α-In₂Se₃-type monolayer of Al₂S₂Se (S-Al-S-Al-Se from the bottom), reversed form, fourfold metal above, in the cell of the polar form with fourfold metal below by r2SCAN+rVV10 (remark: not checked against measurements) -> shortest Al–S interatomic distance for Al with 6 neighbours 2.35 angstrom, longest Al–S contact around Al in 6-fold coordination 2.58 angstrom, Al–S bond distance, Al coordination number 4 2.17 angstrom, Al–Se bond distance, Al coordination number 4 2.40 angstrom